First-principles data

When cubic CTa [No. 216] (at 3 GPa) is calculated with PBE (remark: doubtful: it includes the strain energy of another functional's geometry), the ΔH relative to the NaCl-type structure is 575.2 meV atom⁻¹. When rhombohedral GeSe (at 2 GPa) is calculated with revTPSS (remark: doubtful: it includes the strain energy of another functional's geometry), the ΔH relative to the NaCl-type structure is 1.160 meV atom⁻¹.